{"compound": "Cs2PbO3", "space_group": "Cmc21, #36", "system": "pressure: 4 GPa", "method": "DFT (PBEsol)", "CBM effective mass [m₀]": 0.45}
{"compound": "TiWO5", "space_group": "Pmc21, #26", "method": "DFT-LDA", "CBM effective mass [m₀]": 0.92}
{"compound": "NaCuI2", "space_group": "R-3m", "method": "DFT-LDA", "CBM effective mass [m₀]": 0.35}
{"compound": "cubic strontium tin oxide", "method": "DFT (PBEsol)", "CBM effective mass [m₀]": 0.19}
{"compound": "Cd3Zn3SeTe5", "space_group": "Cm", "method": "DFT (PBEsol)", "CBM effective mass [m₀]": 0.06}
{"compound": "TiSi2O6", "space_group": "C222, #21", "method": "DFT (PBE)", "remark": "doubtful", "CBM effective mass [m₀]": 3.28}
{"compound": "Mg3CdZn2O6", "space_group": "Cm", "system": "-2% biaxial strain in the (001) plane", "method": "DFT (PBEsol)", "CBM effective mass [m₀]": 0.24}
{"compound": "Si2GeO6", "space_group": "C222, #21", "system": "[100] axis strained uniaxially by -0.8%", "method": "DFT (PBE)", "CBM effective mass [m₀]": 0.54}